DFT results

Within r2SCAN+rVV10, LaZnSbS [R-3m] (at 300 K) is found to have a median mean free path of heat carriers of 27 nm, a median group velocity of heat-carrying phonons of 1.9 km/s and a median lifetime of the phonons responsible for heat conduction of 14 ps. Sr<sub>6</sub>TeSe<sub>5</sub> [C2/m] (at 600 K) was studied in r2SCAN+rVV10, where its median mean free path of heat carriers equals 17 nm, its median group velocity of heat-carrying phonons equals 2.1 km/s and its median lifetime of the phonons responsible for heat conduction equals 7.8 ps. Within r2SCAN+U, vanadium(II) oxide [Pmmn] (at 300 K) is found to have a median mean free path of heat carriers of 76 nm, a median group velocity of heat-carrying phonons of 3.6 km/s and a median lifetime of the phonons responsible for heat conduction of 17 ps. Within r2SCAN, PbCu3V2O8Cl2 [Ibam] (at 300 K) is found to have a median mean free path of heat carriers of 4.5 nm, a median group velocity of heat-carrying phonons of 1.7 km/s and a median lifetime of the phonons responsible for heat conduction of 2.9 ps.